Calculated properties

r2SCAN gives ZrSiC2 (P3m1) (at 7.5 GPa) a (V − V_0)/V_0 of -4.118 %.
MS-PBEl predicts that SrIr₂Ge₂ (Fmmm, orthorhombic) has a density of states N(E) averaged over approximately E_F ± 0.4 eV of 0.266 states/eV per atom.
r2SCAN gives TaGa₂F₈ (C2/m, monoclinic) a density of states N(E) averaged over approximately E_F ± 0.4 eV of 0.053 states/eV per atom.
r2SCAN gives K₃AgCl₄ (Cmmm, orthorhombic) a density of 2.705 g/cm^3, an average nearest-neighbor distance ⟨d_NN⟩ of 2.955 Å, a length of lattice vector a of 8.562 Å, a lattice parameter b of 12.13 Å, a c-axis lattice parameter of 4.337 Å and an average Ag-site bond length (6 nearest neighbors) of 2.897 Å.
AM05 gives LiCrBr₄ (I-4, tetragonal) an average volume per atom of 31 Å³ per atom.
LDA predicts that strontium metasilicate (Pm-3m, cubic) (under uniaxial strain of -0.8% in the [110] direction) has a strain energy of 0.838 meV atom⁻¹ and a uniaxial stress (+ tensile, − compressive) of -3.506 GPa.
r2SCAN predicts that PdCu₂ (C2/m, monoclinic) (under an applied pressure of 8 GPa) (remark: without LO-TO splitting) has a maximum zone-center phonon frequency (no LO-TO splitting) of 268 cm^-1.
r2SCAN predicts that Mg₃Ir₂RhSn₃ (P-62m, hexagonal) has a density of states N(E) averaged over approximately E_F ± 0.2 eV of 0.444 states/eV per atom.